First-principles data

At the r²SCAN+U level, a random mixed crystal of Fe0.5Al0.5F3 [R-3c] shows a mean magnitude of m_s(Fe) inside atomic spheres of 4.08 μ_B. At the r2SCAN level, a random alloy of Co2MnGe0.75Ga0.25 [Fm-3m] shows a mean magnitude of m_s(Co) inside atomic spheres of 0.98 μ_B, a mean magnitude of m_s(Mn) inside atomic spheres of 3.11 μ_B and a mean magnitude of m_s(Ga) inside atomic spheres of 0.07 μ_B. At the r²SCAN+U level, a random mixed crystal of Zn(V0.75Fe0.25)2O4 [I41/a] shows a mean magnitude of m_s(Fe) inside atomic spheres of 3.96 μ_B, a mean magnitude of m_s(V) inside atomic spheres of 1.49 μ_B and a mean magnitude of m_s(O) inside atomic spheres of 0.06 μ_B. According to r²SCAN+U, a random mixed crystal of LaV0.625Ti0.375O3 [P21/c] has a mean magnitude of m_s(Ti) inside atomic spheres of 0.06 μ_B and a mean magnitude of m_s(V) inside atomic spheres of 1.80 μ_B.